First-principles data

With r2SCAN, we obtain for TaNbMo2 [P4/mmm] (remark: metallic, and in good metals electrons carry most of the heat) an electron thermal conductivity ke at 300 K (WF law) of 150 W/mK, a ratio of bulk to shear moduli (K/G) of 2.98, a speed of sound (longitudinal) of 5.40 km s⁻¹, a shear-wave speed cs of 2.60 km s⁻¹, a mean sound speed of 2.93 km s⁻¹, a TD of 341 K and a lower limit of lattice thermal conductivity of 0.91 W/mK. With r2SCAN, we obtain for KHg [P-1] (remark: metallic, and in good metals electrons carry most of the heat) an electron thermal conductivity ke at 300 K (WF law) of 16 W/mK, a ratio of bulk to shear moduli (K/G) of 2.36, a speed of sound (longitudinal) of 1.81 km s⁻¹, a shear-wave speed cs of 0.94 km s⁻¹, a mean sound speed of 1.05 km s⁻¹, a TD of 94 K and a lower limit of lattice thermal conductivity of 0.18 W/mK. With r2SCAN, we obtain for Y2PtZn [Amm2, orthorhombic] (remark: metallic, and in good metals electrons carry most of the heat) an electron thermal conductivity ke at 300 K (WF law) of 18 W/mK, a ratio of bulk to shear moduli (K/G) of 3.65, a speed of sound (longitudinal) of 3.79 km s⁻¹, a shear-wave speed cs of 1.70 km s⁻¹, a mean sound speed of 1.91 km s⁻¹, a TD of 201 K and a lower limit of lattice thermal conductivity of 0.50 W/mK. With r2SCAN, we obtain for HfTi5N6 [C2/m, monoclinic] (remark: metallic, and in good metals electrons carry most of the heat) an electron thermal conductivity ke at 300 K (WF law) of 32 W/mK, a ratio of bulk to shear moduli (K/G) of 1.55, a speed of sound (longitudinal) of 8.72 km s⁻¹, a shear-wave speed cs of 5.14 km s⁻¹, a mean sound speed of 5.70 km s⁻¹, a TD of 790 K and a lower limit of lattice thermal conductivity of 2.3 W/mK. With r2SCAN, we obtain for CuAuZn4 [C2/m, monoclinic] (remark: metallic, and in good metals electrons carry most of the heat) an electron thermal conductivity ke at 300 K (WF law) of 120 W/mK, a ratio of bulk to shear moduli (K/G) of 4.01, a speed of sound (longitudinal) of 3.97 km s⁻¹, a shear-wave speed cs of 1.72 km s⁻¹, a mean sound speed of 1.94 km s⁻¹, a TD of 240 K and a lower limit of lattice thermal conductivity of 0.71 W/mK. Calculations on TiMnCo2Ir2Ga2 [P-4m2] with r2SCAN (remark: metallic, and in good metals electrons carry most of the heat) yield an electronic thermal conductivity at 300 K from the Wiedemann–Franz law (PBEsol) of 28 W/mK, a ratio of bulk to shear moduli (K/G) of 2.36, a speed of sound (longitudinal) of 5.24 km s⁻¹, a shear-wave speed cs of 2.73 km s⁻¹, a mean sound speed of 3.05 km s⁻¹, a TD of 385 K and a lower limit of lattice thermal conductivity of 1.1 W/mK. Calculations on Ca2RuZn6 [P-3m1] with r2SCAN (remark: metallic, and in good metals electrons carry most of the heat) yield an electron thermal conductivity ke at 300 K (WF law) of 19 W/mK, a ratio of bulk to shear moduli (K/G) of 2.45, a speed of sound (longitudinal) of 4.28 km s⁻¹, a shear-wave speed cs of 2.20 km s⁻¹, a mean sound speed of 2.46 km s⁻¹, a TD of 280 K and a lower limit of lattice thermal conductivity of 0.70 W/mK. With r2SCAN, we obtain for Sr2CaMg3 [P4/mmm, tetragonal] (remark: metallic, and in good metals electrons carry most of the heat) an electron thermal conductivity ke at 300 K (WF law) of 44 W/mK, a ratio of bulk to shear moduli (K/G) of 1.78, a speed of sound (longitudinal) of 4.14 km s⁻¹, a shear-wave speed cs of 2.35 km s⁻¹, a mean sound speed of 2.61 km s⁻¹, a TD of 237 K and a lower limit of lattice thermal conductivity of 0.46 W/mK. Calculations on Ni3Ga7 [Im-3m, cubic] with r2SCAN (remark: metallic, and in good metals electrons carry most of the heat) yield an electron thermal conductivity ke at 300 K (WF law) of 48 W/mK, a ratio of bulk to shear moduli (K/G) of 1.86, a speed of sound (longitudinal) of 5.18 km s⁻¹, a shear-wave speed cs of 2.90 km s⁻¹, a mean sound speed of 3.23 km s⁻¹, a TD of 393 K and a lower limit of lattice thermal conductivity of 1.0 W/mK. With r2SCAN, we obtain for BaCa3Pd [Pm-3m, cubic] (remark: metallic, and in good metals electrons carry most of the heat) an electron thermal conductivity ke at 300 K (WF law) of 17 W/mK, a ratio of bulk to shear moduli (K/G) of 2.07, a speed of sound (longitudinal) of 3.58 km s⁻¹, a shear-wave speed cs of 1.94 km s⁻¹, a mean sound speed of 2.17 km s⁻¹, a TD of 190 K and a lower limit of lattice thermal conductivity of 0.36 W/mK. With r2SCAN, we obtain for Ti4BN2 [Cmcm] (remark: metallic, and in good metals electrons carry most of the heat) an electron thermal conductivity ke at 300 K (WF law) of 19 W/mK, a ratio of bulk to shear moduli (K/G) of 1.58, a speed of sound (longitudinal) of 9.28 km s⁻¹, a shear-wave speed cs of 5.44 km s⁻¹, a mean sound speed of 6.03 km s⁻¹, a TD of 808 K and a lower limit of lattice thermal conductivity of 2.3 W/mK. Calculations on YAu4In [Cmmm, orthorhombic] with r2SCAN (remark: metallic, and in good metals electrons carry most of the heat) yield an electron thermal conductivity ke at 300 K (WF law) of 32 W/mK, a ratio of bulk to shear moduli (K/G) of 4.12, a speed of sound (longitudinal) of 3.26 km s⁻¹, a shear-wave speed cs of 1.40 km s⁻¹, a mean sound speed of 1.58 km s⁻¹, a TD of 174 K and a lower limit of lattice thermal conductivity of 0.46 W/mK. Calculations on LaMg2Zn3 [P6/mmm, hexagonal] with r2SCAN (remark: metallic, and in good metals electrons carry most of the heat) yield an electron thermal conductivity ke at 300 K (WF law) of 19 W/mK, a ratio of bulk to shear moduli (K/G) of 1.40, a speed of sound (longitudinal) of 4.63 km s⁻¹, a shear-wave speed cs of 2.80 km s⁻¹, a mean sound speed of 3.09 km s⁻¹, a TD of 337 K and a lower limit of lattice thermal conductivity of 0.76 W/mK. With r2SCAN+rVV10, we obtain for InSb2Te4 [R-3m] (remark: metallic, and in good metals electrons carry most of the heat) an electronic thermal conductivity at 300 K from the Wiedemann–Franz law (r2SCAN) of 2.8 W/mK, a ratio of bulk to shear moduli (K/G) of 2.44, a speed of sound (longitudinal) of 2.88 km s⁻¹, a shear-wave speed cs of 1.48 km s⁻¹, a mean sound speed of 1.66 km s⁻¹, a TD of 156 K and a lower limit of lattice thermal conductivity of 0.32 W/mK. With r2SCAN, we obtain for Nb5Al2C3 [R-3m, rhombohedral] (remark: metallic, and in good metals electrons carry most of the heat) an electron thermal conductivity ke at 300 K (WF law) of 25 W/mK, a ratio of bulk to shear moduli (K/G) of 1.49, a speed of sound (longitudinal) of 7.57 km s⁻¹, a shear-wave speed cs of 4.51 km s⁻¹, a mean sound speed of 4.99 km s⁻¹, a TD of 618 K and a lower limit of lattice thermal conductivity of 1.6 W/mK. With r2SCAN, we obtain for La2AuAl7 [P4mm] (remark: metallic, and in good metals electrons carry most of the heat) an electron thermal conductivity ke at 300 K (WF law) of 18 W/mK, a ratio of bulk to shear moduli (K/G) of 1.73, a speed of sound (longitudinal) of 5.27 km s⁻¹, a shear-wave speed cs of 3.01 km s⁻¹, a mean sound speed of 3.34 km s⁻¹, a TD of 360 K and a lower limit of lattice thermal conductivity of 0.82 W/mK.